First-principles data

| Crystal | Symmetry | Functional | Remark | Alloy formation enthalpy from the Fd3̄m parent compounds SrIn₂O₄ and SrGa₂O₄ [meV/atom] |
|---|---|---|---|---|
| SrInGaO4 | Imma | LDA | doubtful: it includes the strain energy of another functional's geometry | 4.410 |